Computed values

ZrNbMoIr (F4̄3m) | PET-OMat-S (machine-learned potential) | formation energy -0.43 eV/atom